Calculated properties

| Compound | Space group | System | Functional | Result | experiment |
|---|---|---|---|---|---|
| yttrium scandium aluminum nitride YSc₃AlN₅ | R3m, no. 160 | - | PBEsol | formation enthalpy -1.8 eV atom⁻¹ | - |
| titanium niobium tantalum carbide TiNb₂TaC₄ | P2/m, no. 10 | (100) plane strained biaxially by +2.4% | PBEsol | average DOS within approximately ±0.2 eV of the Fermi level 0.356 states/eV per atom | - |
| rubidium tantalate (RbTaO₃) | Pm3̄m, no. 221 | - | r2SCAN+D3(BJ)-ATM | formation enthalpy -2.9 eV atom⁻¹ | - |
| AlBN2 | P3m1 | -1.5% biaxial strain in the (0001) plane | HSE06@PBE | calculated smallest valence-to-conduction band gap at the same k-point 5.707 eV | - |
| sodium lithium niobium oxide NaLiNb₂O₆ | R3, no. 146 | +3.6% (0001) biaxial strain, out-of-plane dimension fixed | HSE06@PBE | calculated smallest valence-to-conduction band gap at the same k-point 4.907 eV | - |
| MnSb | F-43m | - | r²SCAN | average DOS within approximately ±0.4 eV of the Fermi level 0.349 states/eV per atom; spin polarisation near the Fermi level 95.04 %; largest atomic spin magnetic moment 4.062 μ_B | MnSb (NiAs type, P63/mmc): ordered moment = 3.3 μB (powder, for Mn, 293 K, magnetic form factor extrapolated to zero scattering vector, neutron diffraction) |
| HgCdSTe | P4̄m2, no. 115 | - | PBE+D3(BJ) | wavenumber of the lowest-lying optical phonon at the Brillouin zone centre (negative if imaginary) 11.18 1/cm | - |
| Cu-In compound CuIn | R3̄m, no. 166 | - | PBE | calculated band gap 0.0 eV | - |